Simulation summary

interstitial boron in a stack of a-HfO2 and a-SiO2 between (001)-oriented TiN electrodes, enriched by 1.7 O atoms per nm², 1.5 Å from the electrode's outer plane at interface 1 (with the amorphous HfO2), 8.6×10¹³ per cm²
functional: r²SCAN
remark: one site in one model; includes a wider rearrangement of the stack; not checked against measurements
formation energy at the electrode's Fermi level (against α-rhombohedral B): 1.43 eV

N in place of O in a stack of (010) monoclinic HfO2 between (110) Mo electrodes, 3-fold Hf-coordinated site in m-HfO2, 7.1 Å from the electrode's outermost plane at interface 1, 9.4×10¹³ cm⁻²
functional: HSE
remark: one site in one model; not checked against measurements
E_form (EF = electrode Fermi level, μ referenced to molecular N2 and O2): 3.52 eV

Ti vacancy in a stack of monoclinic HfO2(010) between TiN(001) electrodes with 7.5 more O per nm², outermost electrode layer at interface 1, site coordinated by 5 N + 1 O, 9.4×10¹³ cm⁻²
functional: HSE
remark: one site in one model; includes another atom's leaving its site; includes a wider rearrangement of the stack; far spins add noise; a hybrid's energy for a metal is a doubtful reference; not checked against measurements
E^f at the electrode EF against elemental hcp Ti: 4.07 eV